Calculated properties

Compound	Case	Functional	Remark	Charge state stable throughout the band gap of amorphous InGa3Zn2O8 [e]
In on Al's site near the interface of amorphous Al2O3 on amorphous InGa3Zn2O8	0.1 Å into the amorphous InGa3Zn2O8 from interface 1, at a site bonded to 5 O	HISS	one site in one model; shallow levels aren't counted	0.00
C_O with added H near the a-HfO2/a-InGa3Zn2O8 interface	0.1 Å deep in a-HfO2, measured from interface 1	r²SCAN	one site in one model; shallow levels aren't counted; the passivant doesn't stay bonded at the defect; includes a wider rearrangement of the stack	7